Calculated properties

Crystal  Functional  Remark  Energy of the substitutional Fe above the most stable state of Fe there [eV]  Energy of the pair of substitutional Fe and a vacancy on Cu sites above the most stable state of Fe there [eV]
Fe diffusion in bulk Cu  PBEsol  the same calculation in r2SCAN missed its lab check  0.00  1.24